Computed values

MACE-MPA-0 (machine-learned potential) run on VFe2Ni3 [P4/mmm] finished: formation energy per atom = -0.1 eV atom⁻¹